Crystal, Symmetry, Functional, Result, observed
orthorhombic NbPtGe, "Pnma, orthorhombic", r2SCAN, formation energy -0.6 eV/atom, -
cubic FeRh7, "Fm-3m, cubic", r2SCAN, bulk modulus 265 GPa, -
Rb2Ge2S5, C2/c, r²SCAN+rVV10, density 3.09 g/cm³; energy above competing phases -39 meV/atom; cohesive energy 3.72 eV/atom, "Rb2Ge2S5 (monoclinic): density = 3.11 g/cm³ (calculated from lattice parameters, X-ray)"
Cu2ZnGeSe2S2, Pmn21, r2SCAN, density 5.03 g/cm³; energy above competing phases 7 meV/atom; cohesive energy 3.50 eV/atom, -